First-principles data

Calculations on LaMg2O6Ru [P21, no. 4] with DFT (r2SCAN) yield a theoretical density of 5.60 g/cm³, an energy relative to competing phases of 51 meV/atom and a cohesive energy of 5.57 eV/atom.